First-principles data

At the HLE17 level, SbAl7P2As6 (Pm, no. 6) shows a m_e* of 0.39 mₑ.